Computed values

* Zr2Co2Sn (Cmmm), (110) surface, 3.7 Å film: LDA (remark: doubtful) average DOS within approximately ±0.2 eV of the Fermi level 1.048 states/eV per atom
* niobium nitride Nb4N5 (I4/m), (100) facet, 6.8 Å slab: HSE06 average DOS within approximately ±0.2 eV of the Fermi level 0.213 states/eV per atom